Task: estimate the MS0 result for the K2MnH6(110) surface [Fm-3m, no. 225] (11.4 Å film).
Answer: largest single-site spin moment (m_max) 3.001 Bohr magnetons

Q: What does HISS give for the MgMnF4(010) surface [C2/c, no. 15] (10.8 Å film)?
A: The largest single-site spin moment (m_max) is 4.467 Bohr magnetons.

Q: What does LDA give for the (010) surface of CoAsS [Pca21] (11.0 Å film)?
A: The valence band maximum below the vacuum level is 4.93 eV.

Q: What does r2SCAN+SOC give for a neutral aluminum antisite on the lanthanum site (AlLa) in La2Pd4AuAl3 [P-4m2, no. 115] (40-atom cell)?
A: The electronic density of states near the Fermi level (within about 0.4 eV) is 0.542 states/eV per atom.

Q: What does HSE06+D3(BJ) give for Ta2W2S7Se [Cm, no. 8]?
A: The electronic density of states near the Fermi level (within about 0.4 eV) is 0.155 states/eV per atom.

Q: What does PET-OMat-S+D3(BJ) (machine-learned potential) give for an antimony-for-selenium substitution (SbSe) in BeSe [P4/nmm, no. 129] (1 in 16)?
A: The ΔE_sub is 2.91 eV.

Q: What does r2SCAN give for Cd5ZnS4Se2 [Pmm2]?
A: The directional harmonic mean hole mass ⟨1/m_h*⟩⁻¹ is 0.331 m₀.

Q: What does PBEsol give for the (11-20) surface of Y2ScN3 [P-3m1] (5.0 Å film)?
A: The surface energy is 2.71 J m-2.

Task: estimate the r2SCAN result for the neutral silicon vacancy (VSi) (site 2 of 2) in HfTiSi2O8 [P3, no. 143] (36-atom cell, from the pure elements).
Answer: energy of formation 14.37 eV

Q: What does PBEsol give for Ca2Mg3La [P4/mmm, no. 123]?
A: The electronic density of states near the Fermi level (within about 0.4 eV) is 0.960 states/eV per atom.

Q: What does r2SCAN give for Ba3Au2Zn2P4 [P-3m1, no. 164]?
A: The lattice parameter a is 4.322 Å and the cell length c is 16.55 Å.

Q: What does r2SCAN give for the neutral silver vacancy (VAg) in K4AgAuP2 [C2/m, no. 12] (32-atom cell, from the pure elements)?
A: The energy of formation is 1.30 eV.

Q: What does PBEsol give for an yttrium-for-scandium substitution (YSc) (6-fold site) in Sc4ZnN3 [P6_3/mmc, no. 194] (4.17% Y)?
A: The electronic density of states near the Fermi level (within about 0.4 eV) is 0.412 states/eV per atom.

Q: What does HSE06 give for the Mg2TaPt3(110) surface [P4/mmm, no. 123] (8.1 Å film)?
A: The calculated E_gap is 0.00 eV.

Task: estimate the r2SCAN result for MoCo2 [P6_3/mmc, no. 194].
Answer: lowest zone-center optical phonon frequency (negative if imaginary) 71.32 cm⁻¹

Q: What does HSE06 give for Ir5RhCo8 [C2, no. 5] (remark: doubtful: it includes the strain energy of another functional's geometry)?
A: The formation energy per atom is -0.02 eV/atom.